Computed values

When a neutral Fe vacancy in FePt2 (space group I41/amd) is calculated with r2SCAN, the change of the net moment by a vacancy is -2.82 μB. We ran r2SCAN on trigonal FeCo4Ga (space group P3m1, No. 156) and found that its density is 8.74 g/cm³, its energy above competing phases is 34 meV/atom, its cohesive energy is 4.54 eV/atom and its states at Fermi level is 0.68 per eV per atom. When an orthorhombic Ti3Ru(013) slab (space group Immm, No. 71) is calculated with LDA, the work function is 4.0 eV. When a monoclinic Ca15SnGe16O48(22-1) slab (space group Cm, No. 8) is calculated with r2SCAN, the surface energy is 1.3 J/m2. We ran r2SCAN on a hexagonal Y2Zn2Te(11-24) slab (space group P-6m2, No. 187) and found that its surface energy is 1.0 J/m2. When a neutral vacancy on the Ni sublattice in liebenbergite (Ni2SiO4) (Ni-rich conditions) is calculated with r2SCAN+U, the formation energy is 4.7 eV. We ran r2SCAN on an orthorhombic HfAl(102) slab (space group Pnma, No. 62) and found that its work function is 4.1 eV. We ran r2SCAN on orthorhombic CoRu (space group Pmma, No. 51) and found that its gain of a non-collinear order over the lowest collinear one is 0.0 meV per magnetic atom, its gain of a non-collinear order with the crystal held is 0.0 meV per magnetic atom, its gain of a non-coplanar order over the lowest flat or collinear one is 0.0 meV per magnetic atom, its gain of the lowest order found, collinear or not, over the try's own is 0.0 meV per magnetic atom, its net moment per magnetic atom with spins free to turn is 0.00 μB and its magnetisation with spins free to turn is 0.00 T. When CaMn3(P2O7)2 (space group P21/c) is calculated with r2SCAN, the volume is 12 Å³/atom. When tetragonal Nd2Cu3Ga5 (space group P-4m2, No. 115) is calculated with r2SCAN (remark: 4f moments left out), the net magnetic moment is 0.0 μB/atom. When Ba2LuBiO6 (space group R-3) is calculated with r2SCAN+rVV10, the density is 8.17 g/cm³, the energy above competing phases is -107 meV/atom and the cohesive energy is 5.62 eV/atom. When hexagonal ScZr (space group P-6m2, No. 187) is calculated with r2SCAN+rVV10 (remark: the magnetic order is undecided), the net magnetic moment is 0.1 μB/atom. We ran r2SCAN on a neutral vacancy on the N sublattice in orthorhombic Th3B2N3 (space group Cmmm, No. 65) and found that its change of the net moment by a vacancy is 0.00 μB. We ran r2SCAN on a tetragonal Pt5Be4Cd(001) slab (space group P4/mmm, No. 123) and found that its surface energy is 1.3 J/m2. We ran r2SCAN on Ta3GeC (space group Cmcm) and found that its formation energy is -0.6 eV/atom. We ran r2SCAN on monoclinic Rb2Sb4S7 (space group P2_1/c, No. 14) and found that its shear modulus is 11 GPa and its Young's modulus is 26 GPa.